First-principles data

At the r2SCAN level, MgLuAlO4 (Imma) (+1% strain applied along the [010] axis) shows an a-axis length of 5.965 Å, a unit-cell parameter b of 6.337 Å, a c lattice constant of 8.569 Å, a density of 5.952 g/cm3, a mean nearest-neighbor separation of 1.986 Å and a minimum first-shell distance around Al of 1.919 Å.